a-HfO2 with F coverage of 6.7 nm⁻², surface Hf atom (bonded to 3 O and 2 F, and to F of the adsorbate; 3.4 Å below the adsorbate-free surface's top heavy atom) beside reacted NF3 (split into NO (with O from the slab, with no bond to the surface) and 3 × F (on Hf)), θ = 0.84 nm⁻² / HSE06 ΔSCF on r²SCAN+rVV10 geometries (remark: its lab check passed, but had no case like this; one small patch, and a learned potential made the glass; the surface is metastable, as it has a lower form; other products may be lower; less sure for a transition metal in a compound) / E_B(Hf 4f7/2) − E_B(substrate Hf 4f7/2) 1.21 eV